Computed values

At the r²SCAN ΔSCF on r²SCAN+rVV10 geometries level, an S atom (bonded to 3 O and C) of intact adsorbed MeSO3H on hydroxylated monoclinic ZrO2(-111) surface (4.5 bridging OH/nm²) (coverage 0.75 per nm²) (remark: not checked against measurements; at best metastable, as a reacted form is lower; a bond of the surface opens) shows a ΔE_B(S 2p3/2) relative to gas-phase MeSO3H (S bound to 3 O and C) of -1.30 eV, an initial-state part of the S 2p3/2 shift (relative to S bonded to 3 O and C in gaseous MeSO3H) of -0.01 eV and a final-state (screening) part of the S 2p3/2 shift (relative to S bonded to 3 O and C in gaseous MeSO3H) of -1.29 eV.
At the r²SCAN+rVV10//rev-vdW-DF2 level, the reaction ScCp3(g) + SiH4(g) → ScSi(s) + 3 CpH(g) + 1/2 H2(g) (remark: this method missed its lab check, putting depositions too far uphill) shows an electronic energy of reaction of 1.68 eV, a ΔG at 200 °C with each gas at 1 bar of 0.60 eV, a ΔG at 300 °C with each gas at 1 bar of 0.36 eV and a ΔG at 400 °C with each gas at 1 bar of 0.13 eV.
At the r²SCAN-D4/SMD//B3LYP-D4 level, the aqueous oxidation of the Si-P bond of SiH2(OH)-PH2 (a cluster model of phosphorus-doped silicon) by H2O2 with HF (3 further explicit waters, etchant at 1 mol/L, its parts already together, a second alternative to the lowest path found, multistep oxidation) (remark: this method missed its lab check) shows a Gibbs free energy barrier at 25 °C (largest rise from the reactants or any preceding minimum) of 54.2 kJ mol⁻¹.
According to HSE06 on r²SCAN geometries, a Zn atom (bonded to 4 O; to 5 O without the defect; 3.66 Å from the defect) at an O vacancy holding one H (charge +1; as H on metal; the missing O was bonded to 1 In, 2 Ga and 1 Zn; nearest metals Ga at 1.8 Å, In at 2.0 Å, Ga at 2.6 Å, Zn at 3.1 Å and Ga at 3.2 Å) in amorphous In-Ga-Zn-O (In:Ga:Zn = 3:2:1) (remark: such values missed their lab check; a learned potential made the glass) has a zinc-67 quadrupolar coupling C_Q of 16.7 MHz.
At the rev-vdW-DF2 with HSE06 band edges level, a substitutional rhodium impurity at the molybdenum site (RhMo) in 2H-MoSe2 (with the pure elements as reservoirs) (remark: not checked against measurements) shows a formation energy for E_F in the middle of the band gap of 2.91 eV and a stable charge state q at midgap E_F of 0.00 e.
At the ωB97M-V/C-PCM//B3LYP-D4 level, the aqueous SiF3-N(CH3)SiH3 + OH⁻ reaction (Si–N cleavage, SiCN cluster model) (3 further explicit waters, etchant at 1 mol/L, associative path) (remark: this method missed its lab check) shows a ΔG of the reactant complex vs. separated reactants (25 °C) of 39.7 kJ mol⁻¹, a ΔG‡(TS1) vs. separated reactants (Si–O formation + H transfer, 25 °C) of 37.0 kJ mol⁻¹, a Gibbs energy change from the separated reactants to the first intermediate (adduct) at 25 °C of -67.2 kJ mol⁻¹, a free energy of the hydrogen-transfer transition state TS2 with respect to the isolated reactants at 25 °C of -21.5 kJ mol⁻¹, a Gibbs free energy change from the separated reactants to the second intermediate, an adduct, at 25 °C of -26.1 kJ mol⁻¹ and a ΔG(INT3, adduct) vs. separated reactants at 25 °C of -45.2 kJ mol⁻¹.
According to DFT-HSE06, an O atom (bonded to 2 Al at 1.77 to 1.79 Å and 1 In at 2.18 Å; 2.6 Å from the defect's centre; 2.2 Å into the amorphous Al2O3 from the interface) at an O vacancy (charge +2; 1.2 Å into the amorphous Al2O3 from the interface) in a stack of amorphous Al2O3 on an amorphous In3GaZn2O8 substrate (remark: one small model of the interface; includes a wider rearrangement of the stack) has a ground-state intrinsic atomic orbital (IAO) charge on the oxygen atom of -0.88 e.
At the RPBE//rev-vdW-DF2 level, SiH2I2* → SiHI2* + H* on Si-terminated PtSi(011) (b < a < c) with 10.1 F nm⁻² preadsorbed (1.58 nm² cell) (remark: the surface itself rearranges; the layer rearranges into a lower form than its reference; an adsorbed state may be short-lived; it may split as it lands; the layer has a lower arrangement that the search missed; counts from the reactant's rearranged layer; the top may be too high, as its layer is in a higher form than the reactant's; may include a further rebuilding of the surface; the reactant is unbound in this method, so this means little) shows a forward barrier E_a,fwd, referenced to the adsorbed reactant of 1.09 eV.
According to DFT-r2SCAN, C on O's site in hexagonal La2O3 in P-3m1 (net spin 0 μB at charge +6 and 1 μB at charge +5, in a metastable form at charge +5) (remark: it has rearranged away from the named sites; one charge is never the lowest (negative U); an unsure charge correction; one vibration describes it poorly; from an extrapolated curve; such barriers missed their lab check, and real ones can be far lower) has a classical electron-capture energy barrier from the crossing of the configuration-coordinate curves, initial charge +6 of 0.29 eV.
According to r²SCAN+rVV10, a Zr atom (bonded to H, 3 N and C, and to 2 Ru of the surface) of intact adsorbed ZrCp(NMe2)3 on bare Ru(0001) slab (coverage 0.99 per nm²) (remark: partly dissociated, with a bond stretched by over 18%) has a zirconium–hydrogen bond length of 2.06 Å, a shortest Zr–N bond length of 2.12 Å, a max. Zr-N bond distance of 2.14 Å, a zirconium–carbon bond length of 2.43 Å, a distance from Zr to the nearest surface Ru atom of 2.74 Å and a d_max(Zr–Ru) to the surface of 2.86 Å.
According to HSE06 on r²SCAN geometries, a Zn atom (with a share of the trapped electrons; neighbours O at 2.01, 2.05 and 2.08 Å; nearest metal Zn at 2.44 Å; 4.5 Å from the defect) at interstitial H (charge -1; as a hydroxyl; nearest metals Zn at 2.3 Å, Zn at 2.5 Å, Zn at 2.5 Å, Zn at 2.6 Å and Zn at 2.9 Å) in amorphous In-Ga-Zn oxide (In:Ga:Zn = 1:1:4) (remark: such values missed their lab check; a learned potential made the glass; metals trap two of the electrons, and in HSE06 such forms are almost never as stable as charge +1; includes a lasting rearrangement of the glass) has a zinc-67 quadrupolar coupling C_Q of 15.8 MHz and an EFG asymmetry parameter η of 0.58.
At the harmonic transition-state theory on r²SCAN+rVV10//rev-vdW-DF2 level, the reaction Ni(CH2CHCH2)2* → Ni(CH2CHCH2)(CH2CCH2)* + H* on Ni-terminated δ-Ni2Si(100) (axes b < a < c) precovered with 6.7 CH3 per nm² (1.05 nm² cell) (remark: the same calculation in rev-vdW-DF2 missed its lab check on clean surfaces' barriers; the layer rearranges into a higher form than its reference, and a lower one may exist; may be too fast, as any rise to the separated fragments isn't counted) shows a log10 of the forward rate coefficient in s⁻¹ at 200 °C of 2.2, a log10 of the forward rate coefficient in s⁻¹ at 300 °C of 3.9, a log10 of the forward rate coefficient in s⁻¹ at 400 °C of 5.2 and a log10 of the reactive sticking probability at 300 °C, assuming no blocking by the layer of -8.2.
According to dielectric-dependent range-separated hybrid r²SCAN, Mg_BV_N in an unsupported honeycomb BN monolayer (h-BN) has a most stable charge state for E_F at midgap of 0.00 e, an upper end of the range of stable charges of 1 e and a lowest accessible stable charge state q of -1 e.
At the binary-encounter-Bethe (BEB) theory on G0W0 levels//ωB97X-D3(BJ) level, gaseous Pt(CO)2(py) (name: dicarbonyl(pyridine)platinum) (remark: not checked against measurements) shows a total electron-impact ionization cross section at 50 eV of 25.5 Å², a total electron-impact ionization cross section at 70 eV of 27.1 Å², a total electron-impact ionization cross section at 100 eV of 26.7 Å², a total electron-impact ionization cross section at 200 eV of 21.7 Å², a total electron-impact ionization cross section at 500 eV of 13.0 Å² and a total electron-impact ionization cross section at 1000 eV of 7.95 Å².
According to r²SCAN with half a core hole, an O atom (neighbours Ga at 1.87 Å (which has 4 O), In at 2.20 Å (6 O), Zn at 2.22 Å (5 O), In at 2.24 Å (6 O)) in amorphous In-Ga-Zn-O (In:Ga:Zn = 2:3:1) (defect-free, quenched sample 7, 1 eV broadening, energy scale calibrated to ZnO's measured peak) (remark: such values missed their lab check; a learned potential made the glass) has an O K-edge absorption threshold (taken at a cross-section of 0.25 Mb) of 531.95 eV, a centroid energy of the O K-edge absorption spectrum between 528 and 548 eV of 538.59 eV, an O K-edge XAS peak position (1st of 4 peaks) of 533.6 eV, an O K-edge absorption peak energy (2nd of 4 peaks) of 535.3 eV, an O K-edge absorption peak energy (3rd of 4 peaks) of 540.2 eV and an energy position of peak 4 of 4 in the O K-edge X-ray absorption near-edge structure of 545.1 eV.
According to HSE06-D3(BJ)//r²SCAN+rVV10, the reaction Sn (adatom) + Si (top layer) → Sn (top layer) + Si (adatom) (an adatom's exchange into the top layer) on clean Si0.75Ge0.25(001)-(2×1) surface, pseudomorphically strained to Si (−1.0% strain) (2.36 nm² cell) (remark: not checked against measurements; one random arrangement of the alloy) has an energy change of the reaction of 0.26 eV.
At the ωB97X-D3(BJ) level, the gas-phase oxidative addition of H2O to Pt(CH2CHCH2)2 to form PtH(CH2CHCH2)2(OH) shows a q(Pt) (Hirshfeld, reactant 1) of 0.27 e, an O–H bond length (reacting bond, second reactant) of 0.96 Å, a MBO of the reacting O–H bond in reactant 2 of 1.00 and an oxygen partial charge in reactant 2 (Hirshfeld scheme) of -0.33 e.
According to PBEsol on rescaled r²SCAN geometries, a freestanding 1.19-nm-thick (101)-oriented thin film of Mo1 Si2 in I4/mmm, No. 139 (12 atomic layers, both faces Si-terminated and cut 0.99 Å above the next Mo layer, with 7.4 Cl atoms/nm² adsorbed in an ordered layer on the top face, 300 K, current along [1-1-1]) (remark: not checked against measurements; the adsorbed atoms are so close that they probably repel and overlap) has a ballistic conductance per width G/W at -0.2 eV relative to the Fermi level of 3.44 G₀/nm, a ballistic conductance per width G/W at -0.1 eV relative to the Fermi level of 3.66 G₀/nm, a ballistic conductance per width G/W at +0.1 eV relative to the Fermi level of 3.03 G₀/nm and a ballistic conductance per width G/W at +0.2 eV relative to the Fermi level of 2.61 G₀/nm.
At the rev-vdW-DF2 level, Mo(CH3C(O)CC(CH3)O)(acac) adsorbed on Mo(110) precovered with 11.4 O per nm² (1.75 nm² cell, acac: acetylacetonate) (remark: the layer rearranges into a higher form than its reference, and a lower one may exist; an adsorbed state may be short-lived; the layer has a lower arrangement that the search missed) shows a shortest adsorbate-surface Mo-Mo bond length of 2.66 Å, a d_min(C–Mo), adsorbate C to surface Mo of 2.12 Å, a d_min(O–Mo), adsorbate O to surface Mo of 2.19 Å, a largest C-C bond length inside the adsorbate of 1.51 Å, a d_max(Mo-O) within the adsorbate of 2.24 Å and a d_max(C-O) within the adsorbate of 1.46 Å.
According to DD-PBE0 on r²SCAN geometries, a single added Ir atom in borophosphosilicate glass of composition B:P:Si = 3:2:14 (charge +1, Fermi level at mid-gap, mean over cells' lowest sites) (remark: not checked against measurements; the glass is a bond-switching model) has a solution energy relative to an isolated Ir atom of -2.19 eV.
According to HSE06-D3(BJ)//r²SCAN+rVV10, the reaction SnCl3* + H* → SnCl2* + HCl(g) (elimination from an adsorbed fragment; the group's Cl leaves with the other site's H, and its Sn atom bonds to that site) at two bonded surface atoms (Ge-SnCl3 and Ge-H) on otherwise H-covered Si(110) (1.25 nm² cell) (remark: not checked against measurements) has an energy of reaction including desorption of the gaseous product of 2.12 eV, a surface reaction energy before desorption of the gaseous product of 1.95 eV and a desorption energy of the gas-phase product of 0.17 eV.
According to DFT-r2SCAN, R3m InGaZnO4 with La substituted for 6.25% of the Ga atoms (7.7×10²⁰ cm⁻³) (crystal with Ga and Zn in separate layers, periodic array of neutral dopants, at the undoped r2SCAN lattice, site symmetry 3m) (remark: not checked against measurements) has a mean NN distance d_NN of La of 2.262 Å, a min. NN distance of La of 2.237 Å, a largest distance from La to a nearest neighbor of 2.313 Å, a shift of La away from its nominal lattice site of 0.09 Å and an average first-shell distance around the replaced atom in the undoped lattice of 1.932 Å.
According to LAK on r²SCAN geometries, an O atom (bonded to 4 In; 3.81 Å from the defect) at interstitial H (charge +1; as a hydroxyl; nearest metals Zn at 2.4 Å, Zn at 2.6 Å, In at 2.7 Å, In at 2.9 Å and In at 2.9 Å) in a-InZnO (In:Zn = 2:1) (remark: such values missed their lab check; a learned potential made the glass) has a ¹⁷O quadrupolar coupling constant C_Q of 2.55 MHz.
At the HSE06 on r²SCAN geometries level, an O atom (bonded to 3 Ga; 2.44 Å from the defect) at interstitial H (charge -1; as H on metal; nearest metals Ga at 1.6 Å, Ga at 2.0 Å, Ga at 2.9 Å, Ga at 3.0 Å and In at 3.1 Å) in amorphous In-Ga oxide (In:Ga = 1:2) (remark: such values missed their lab check; a learned potential made the glass; usually not the lowest form at this charge; the sign means little, as η is near 1) shows a ¹⁷O quadrupolar coupling constant C_Q of -5.05 MHz.
According to HISS, an O vacancy near the interface of ZrO2/SiO2 on Si(001) (0.8 Å into the amorphous SiO2 from interface 3, the second interface of SiO2 with ZrO2, at a site bonded to 1 Si + 2 Zr) (remark: one site in one model; a nearby site is lower; a lower state of another sort isn't counted; not converged with the cell's size; the same calculation in HSE06 missed its lab check) has an E_t − E_v (+2/0), Si of 0.57 eV.
At the DFT-r2SCAN level, the yttrium–phosphorus complex (YHf–PSi) in Hf1 O4 Si1 in I41/amd, No. 141 (charge -2, atom: O with 1 P at 1.57 Å, 1 Y at 2.25 Å and 1 Hf at 2.26 Å, 1.5 Å from the defect) shows a ground-state Bader charge of O of -1.48 e and an O Bader charge variation ΔQ with respect to the perfect lattice of 0.00 e.
At the PBEsol on r²SCAN geometries level, calcium diffusion by exchange with a vacancy in Si2 Ta1 in P6222, No. 180 (on Si's site, paired with a vacancy of Si) (remark: the same calculation in r2SCAN missed its lab check) shows a Q at fixed vacancy concentration of 0.63 eV.
According to r²SCAN+rVV10, Sn(NMe2)4 adsorbed on α-cristobalite SiO2(101) with 4.9 F per nm² (coverage 0.61 per nm², intact) has a net Bader charge of the adsorbate of 0.11 e and an adsorbate-induced shift of the vacuum level of -1.09 eV.
According to RPBE on r²SCAN+rVV10 geometries, an MFM capacitor at V = 0 (film: Pca21 Hf0.5Zr0.5O2 (001), both electrodes: RuO2 (100) with O termination) (8 cation planes thick, ordered alloy, rutile RuO2 strained to fit the film, abrupt single-domain model, polarization counted from cubic fluorite, with 1/2 O removed and 1/2 N added for each outermost cation at its top interface) (remark: not checked against measurements; an electrode reconstructed; an energy is sensitive to spin) has a [E(P↑) − E(P↓)]/A of 0.30 J m⁻².
At the DFT-r2SCAN level, Ni3Si in Pm-3m (L12 structure) shows a nickel (Ni) Bader charge on the site next to 8 Ni and 4 Si of -0.17 e and a Bader atomic charge on Si, site with 12 Ni neighbours of 0.51 e.
According to transition-state theory on PBE0-D3(BJ) on r²SCAN+rVV10 geometries, one HF molecule in amorphous GeS2 (remark: not checked against measurements; a learned potential made the glass; may hold only below about 10^4 Pa; uncertain by an order of magnitude or more; a real film may be far more permeable) has a lg P at 25 °C (permeability P in mol/(m·s·Pa), dilute permeant, median over 5 cells) of -13.8.
At the HSE06 at r²SCAN's lattice level, Si on Hf's site next to interstitial O in HfZrO4 in Pc (polar orthorhombic phase, Hf and Zr in alternate (001) planes, charge +2, at a 4-fold site of O, C1 symmetry) shows an interatomic distance d_Si–O from the defect Si, averaged over 3 adjacent O atoms of 1.641 Å, a shortest O–O bond length at the defect of 1.433 Å and a bond length O–O, 2nd shortest at the defect of 1.441 Å.